Simulation summary

Ag2B4O7 (Fdd2, No. 43) was studied in hybrid DFT (HSE06), where its net moment equals 0.00 μB/atom.
Within DD-r2SCANH with spin-orbit coupling, ilmenite-type NaNbO3 (R-3, No. 148) is found to have a calculated band gap of 6.90 eV. When NaNbO3 (orthorhombic perovskite, Pbcm) is measured, the band gap is 3.45 eV.
Within DFT (r2SCAN), MgTaVCoIr2Sb3 (Cc, No. 9) is found to have an energy of formation of -0.50 eV/atom.
Within r2SCAN+rVV10, AlNbO3 (P-6m2, No. 187) is found to have a density of 5.50 g/cm³, an energy above competing phases of 7 meV/atom and a cohesive energy of 6.80 eV/atom.
Within DFT (r2SCAN), ZnTcO3 (R3c, No. 161) is found to have a density of 6.59 g/cm³, an energy above competing phases of 43 meV/atom and a cohesive energy of 4.86 eV/atom.
Cd4SiAs4 (I41/amd, No. 141) was studied in r2SCAN+rVV10, where its net moment equals 0.00 μB/atom.
Within r2SCAN+rVV10, for the best-conducting or the mean polarisation, KB4N4 (P-6m2, No. 187) is found to have a photon energy at which transitions between bands give an ε2 of 1 for the best-conducting or the mean polarisation of 5.26 eV and an energy of the lowest plasmon for the best-conducting or the mean polarisation of 1.79 eV.
Within optB86b-vdW, PtGe2 (Cmce, No. 64) is found to have an energy of formation of -0.32 eV/atom.
Within DFT (r2SCAN), Hg3Ge18O6N20 (P-6, No. 174) is found to have a volume of 14.5 Å³/atom.
Within DFT (r2SCAN), LiTi2O4 spinel is found to have a width of the clear window above the lowest plasmon of 2.61 eV, a width of the hyperbolic range of photon energy of 0.00 eV, a chroma C* of 16, a lightness L* of 31, a redness a* of -6 and a yellowness b* of -15.
the GaSi2Se (0001) surface (P-3m1, No. 164) was studied in r2SCAN+rVV10, where its surface energy equals 0.13 J/m2.
Within DFT (r2SCAN), La3RhAu5In3 (P3m1, No. 156) is found to have a bulk modulus of 69 GPa.
TiNi8Ga3 (Immm, No. 71) was studied in DFT (r2SCAN), where its shear modulus equals 81 GPa and its Young's modulus equals 214 GPa.
the In4Se (1 2 1) surface (I4/m, No. 87) was studied in r2SCAN+rVV10 (remark: perhaps lowered by a distortion), where its surface energy equals 0.32 J/m2.
Ag3Sn4SiP6 (I-42m, No. 121) was studied in DFT (r2SCAN), where its shear modulus equals 32 GPa and its Young's modulus equals 83 GPa.
K4Ca4Mn8Sn3Sb5 (P4mm, No. 99) was studied in DFT (r2SCAN), where its energy of formation equals -0.55 eV/atom.
Within DFT (r2SCAN), ZnAl4ZrN6 (Cm, No. 8) is found to have an energy of formation of -1.40 eV/atom.
the BeCdZn2P4 (1 0 0) surface (P21, No. 4) was studied in DFT (r2SCAN), where its surface energy equals 0.64 J/m2.
CdZn3Sb8O16 (C2, No. 5) was studied in hybrid DFT (HSE06), where its calculated band gap equals 3.36 eV.
Within optB86b-vdW, W2SiSe2S4 (P-3m1, No. 164) is found to have a density of 6.66 g/cm³ and an energy above competing phases of 47 meV/atom.
Within BEEF-vdW, BaReOs3Si4 (Cm, No. 8) is found to have a density of 10.44 g/cm³, an energy above competing phases of 96 meV/atom and a states at Fermi level of 0.50 per eV per atom.
Within Boltzmann equation in the hybrid HSE06, Cu3ScO6 (Cmmm) (remark: without scattering by spins, k-mesh untested) is found to have a ratio of the best direction's lattice thermal conductivity to the worst's at 300 K by the Boltzmann equation in HSE06 of 1.14, a lattice thermal conductivity in its worst direction at 300 K by the Boltzmann equation in HSE06 of 9.89 W/(m K) and a mean lattice thermal conductivity in HSE06 at 300 K of 10.7 W/(m K).
Cd4Sb3As (P21) (temperature: 600, bands: hse06, carriers: electrons, doping: 19) was studied in strained cells' levels (r2SCAN, without spin-orbit coupling), where its electrons' deformation potential equals 2.5 eV.
Within anisotropic Eliashberg theory in r2SCAN, Pd16S7 (I-43m) is found to have a superconducting temperature by anisotropic Eliashberg theory in r2SCAN of 1.6 K. Measurements on it find a superconducting temperature of 1.63 K (cubic, nominal Pd2.2S).